First-principles data

DFT-r2SCAN run on In2SeS (space group P4/mmm) finished: mean atomic volume = 24 Å^3/atom